When Y3TaCo8 in R3m, rhombohedral is calculated with PBEsol+DMFT, the largest long-lived d-shell local moment in the paramagnetic state is 0.319 Bohr magnetons, the max. d-shell μ_inst is 1.492 Bohr magnetons and the m*/m_band is 1.504.

When PtNi7 in P-6m2 (-1.2% biaxial strain in the (0001) plane) is calculated with PBEsol+DMFT, the largest long-lived d-shell local moment in the paramagnetic state is 0.446 Bohr magnetons, the max. d-shell μ_inst is 1.050 Bohr magnetons and the m*/m_band is 2.270.

When Cr7Ga3 in C2/m, monoclinic is calculated with PBEsol+DMFT, the largest long-lived d-shell local moment in the paramagnetic state is 0.844 Bohr magnetons, the max. d-shell μ_inst is 2.229 Bohr magnetons and the m*/m_band is 1.610.

We ran PBEsol+DMFT on MnGaAl3 in Imma (+1.5% biaxial strain in the (001) plane) and found that its largest long-lived d-shell local moment in the paramagnetic state is 0.590 Bohr magnetons, its max. d-shell μ_inst is 2.001 Bohr magnetons and its m*/m_band is 1.517.

We ran PBEsol+DMFT on VW3Se7Te in P3m1, trigonal and found that its largest long-lived d-shell local moment in the paramagnetic state is 0.678 Bohr magnetons, its max. d-shell μ_inst is 1.945 Bohr magnetons and its m*/m_band is 1.631.

When Hf6CoTe2 in P-62m, hexagonal (using the Hf6CoSe2 cell parameters) is calculated with PBEsol+DMFT, the largest long-lived d-shell local moment in the paramagnetic state is 0.064 Bohr magnetons, the max. d-shell μ_inst is 1.430 Bohr magnetons and the m*/m_band is 1.035.

We ran PBEsol+DMFT on Sr2Pd4Si3 in I-4m2, tetragonal and found that its largest long-lived d-shell local moment in the paramagnetic state is 0.017 Bohr magnetons, its max. d-shell μ_inst is 0.642 Bohr magnetons and its m*/m_band is 1.003.

We ran PBEsol+DMFT on MnAl3 in P42/mnm, tetragonal (-0.8% (001) biaxial strain) and found that its largest long-lived d-shell local moment in the paramagnetic state is 0.783 Bohr magnetons, its max. d-shell μ_inst is 1.989 Bohr magnetons and its m*/m_band is 1.807.

When WCoPt2 in P4/mmm, tetragonal is calculated with PBEsol+DMFT (remark: not the ground state), the largest long-lived d-shell local moment in the paramagnetic state is 0.361 Bohr magnetons, the max. d-shell μ_inst is 1.514 Bohr magnetons and the m*/m_band is 1.183.

We ran PBEsol+DMFT on CaMgNiGa2 in P4/mmm, tetragonal and found that its largest long-lived d-shell local moment in the paramagnetic state is 0.034 Bohr magnetons, its max. d-shell μ_inst is 0.893 Bohr magnetons and its m*/m_band is 1.043.

We ran PBEsol+DMFT on SrCrF6 in Fm-3m and found that its largest long-lived d-shell local moment in the paramagnetic state is 1.954 Bohr magnetons and its max. d-shell μ_inst is 2.195 Bohr magnetons.

When γ''-NbNi3 in I4/mmm, tetragonal (-2% uniaxial deformation along [001]) is calculated with PBEsol+DMFT, the largest long-lived d-shell local moment in the paramagnetic state is 0.090 Bohr magnetons, the max. d-shell μ_inst is 1.743 Bohr magnetons and the m*/m_band is 1.266.

When HfTa2TiO8 in P2/m, monoclinic (pressure: 2.5 GPa) is calculated with PBEsol+DMFT, the largest long-lived d-shell local moment in the paramagnetic state is 0.861 Bohr magnetons, the max. d-shell μ_inst is 1.337 Bohr magnetons and the m*/m_band is 2.393.

When NbZr3Se6Te2 in P3m1 is calculated with PBEsol+DMFT, the largest long-lived d-shell local moment in the paramagnetic state is 0.380 Bohr magnetons, the max. d-shell μ_inst is 1.728 Bohr magnetons and the m*/m_band is 1.188.

When Nb3WMo4 in P4/mmm, tetragonal is calculated with PBEsol+DMFT, the largest long-lived d-shell local moment in the paramagnetic state is 0.074 Bohr magnetons, the max. d-shell μ_inst is 1.750 Bohr magnetons and the m*/m_band is 1.083.

When CoNi2Se4 in C2/m, monoclinic (-0.5% (010) biaxial strain) is calculated with PBEsol+DMFT, the largest long-lived d-shell local moment in the paramagnetic state is 0.242 Bohr magnetons, the max. d-shell μ_inst is 1.428 Bohr magnetons and the m*/m_band is 1.366.